Q: What does PBEsol+DMFT give for hexagonal NiZrSb (space group P6₃mc)?
A: The largest paramagnetic-state d-shell local moment at long times is 0.022 Bohr magnetons, the max. instantaneous d moment is 0.958 Bohr magnetons and the quasiparticle mass enhancement 1/Z is 1.081.